First-principles data

Crystal	Symmetry	System	Method	Phonon frequency below which 50% of the heat is carried for a grain size of 100 nm [cm-1]	Phonon frequency below which 90% of the heat is carried for a grain size of 100 nm [cm-1]
Sm$_{2}$OS$_{2}$	P2$_{1}$/c	at 600 K	r2SCAN	53	156